According to DFT-PBEsol, La3FeO6 in R3 has an arithmetic mean of the Voigt and Reuss shear moduli of 35.81 GPa, a modulus of elasticity (Hill average) of 96.95 GPa, an elastic stiffness c11 of 221.6 GPa and an elastic stiffness c12 of 134.5 GPa.